First-principles data

Task: estimate the PET-OMat-S (machine-learned potential) result for In2HgTe2 (P2_1/m, No. 11).
Answer: incompressibility 21 GPa

Q: What does evGW0@r2SCAN give for NbRhSn (F-43m) (+0.75% uniaxial strain along [111])?
A: The computed minimum direct energy gap is 1.560 eV.

Q: What does HSE give for ordered In0.5Ga0.5As0.75P0.25 (C2, No. 5)?
A: The alloy formation enthalpy from the I-42d parent compounds InGaP2 and InGaAs2 is 3.353 meV per atom.

Task: estimate the GGA-PBEsol result for BaMgAu (P4/nmm, No. 129).
Answer: computed E_g 0.00 eV

Task: estimate the HSE result for ordered CdSe0.6Te0.4 (R3m, No. 160) (ε_[0001] = -0.75%, uniaxial) (remark: without LO-TO splitting).
Answer: top zone-centre optical mode 195 cm⁻¹

Task: estimate the r²SCAN result for ordered CuIn0.5Al0.5O2 (C2/m, No. 12) (remark: without LO-TO splitting).
Answer: top zone-centre optical mode 724 cm⁻¹

Q: What does HSE give for ordered AgIn0.5Ga0.5Se2 (I-4, No. 82)?
A: The mean atomic volume is 26.7 Å^3/atom.

Q: What does N12 give for HfRuRhGa (F-43m, No. 216) (ε_biax = +4.5% in the (001) plane)?
A: The lowest optical-branch frequency at the BZ center (negative for an imaginary mode) is 137.3 cm⁻¹.

Task: estimate the GGA-PBEsol result for TaSi2CGe2 (Imm2, No. 44).
Answer: incompressibility 111 GPa

Q: What does HSE03 give for CuAu5Ga2 (I4/mmm)?
A: The mean atomic volume is 16.6 Å^3/atom.

Q: What does AM05 give for K2YbCl4 (I4/mmm, No. 139)?
A: The average electron effective mass is 0.45 mₑ.

Q: What does HSE06+D3(BJ) give for zirconium(IV) sulfide (ZrS2) (R-3m, No. 166) (ε_biax = -1% in the (0001) plane)?
A: The computed minimum direct energy gap is 2.243 eV, the ΔE vs. the undeformed cell is 2.413 meV per atom and the mean in-plane stress σ_∥ (positive = tensile) is -1.823 GPa.

Task: estimate the rSCAN result for GaAl3N4 (P-4m2) (-2.4% biaxial strain in the (001) plane).
Answer: mean atomic volume 10.4 Å^3/atom

Q: What does HSE give for Sc3Co6CdIn2 (C2/m, No. 12)?
A: The mean atomic volume is 14.5 Å^3/atom.

Q: What does HSE give for ordered MgS0.4Se0.6 (Imm2, No. 44)?
A: The computed E_g is 3.73 eV.

Q: What does GGA-PBEsol give for Hg6SeTe5 (P-4m2, No. 115)?
A: The mean atomic volume is 33.5 Å^3/atom.

Q: What does WC give for Y2Pd2Ge (Immm, No. 71)?
A: The D(E) averaged from about 0.2 eV below to about 0.2 eV above E_F is 0.641 states/eV per atom.

Q: What does OFR2 give for NiCu5Sn2 (Amm2) (remark: doubtful: it includes the strain energy of another functional's geometry)?
A: The E_form is -0.02 eV per atom.

Task: estimate the HSE result for Sc3Ru2Zn (P4/mmm, No. 123).
Answer: D(E) averaged from about 0.2 eV below to about 0.2 eV above E_F 0.523 states/eV per atom

Task: estimate the HSE result for Sc2ZrPt3 (Immm, No. 71) (remark: without LO-TO splitting).
Answer: top zone-centre optical mode 229 cm⁻¹

Task: estimate the r²SCAN result for SrMgCu2 (R3m) (on the lattice of SrMgZn2).
Answer: ρ(300 K) 13.9 μΩ cm

Task: estimate the PET-OMat-S (machine-learned potential) result for SrTiF5 (C2/c, No. 15) (at p = 6 GPa) (remark: without LO-TO splitting).
Answer: top zone-centre optical mode 597 cm⁻¹

Q: What does r²SCAN give for MgCdZnO3 (P3m1, No. 156) (ε_biax = -1.5% in the (0001) plane)?
A: The strain component in the direction normal to (0001) is 1.130 %.

Task: estimate the GGA-PBEsol result for LuAlWO6 (P312).
Answer: mean atomic volume 11.4 Å^3/atom

Q: What does PET-OMAD-S (machine-learned potential) give for LuZnGa3 (I4mm, No. 107)?
A: The lowest optical-branch frequency at the BZ center (negative for an imaginary mode) is 37.56 cm⁻¹.

Task: estimate the rVV10 result for GeAs2S4 (R-3m).
Answer: average electron effective mass 0.23 mₑ

Task: estimate the MVS result for SrGaB2O6 (R-3, No. 148) (ε_biax = +0.5% in the (0001) plane).
Answer: D(E) averaged from about 0.2 eV below to about 0.2 eV above E_F 0.738 states/eV per atom

Q: What does r²SCAN give for Pd2Ni2GeSi (P4mm)?
A: The D(E) averaged from about 0.2 eV below to about 0.2 eV above E_F is 0.148 states/eV per atom, the orientationally averaged unscreened plasma frequency is 3.559 eV, the Drude plasma frequency for light polarized in the basal plane is 3.632 eV, the intraband plasma frequency ω_p (E ∥ c) is 3.411 eV, the orientationally averaged ρλ figure of merit is 26.19 10⁻¹⁶ Ω m² and the (ρλ)_ab is 24.62 10⁻¹⁶ Ω m².

Task: estimate the HSE result for Ca3Li2Al (P4/mmm, No. 123).
Answer: computed E_g 0.00 eV

Task: estimate the GGA-PBEsol result for MgAu2Al (P6_3/mmc, No. 194).
Answer: mean atomic volume 17.7 Å^3/atom

Task: estimate the PET-OMat-S (machine-learned potential) result for BaAgAl (P4/nmm, No. 129).
Answer: lowest optical-branch frequency at the BZ center (negative for an imaginary mode) 26.74 cm⁻¹

Q: What does SOGGA give for TiNi5 (Cmmm, No. 65)?
A: The incompressibility is 224 GPa.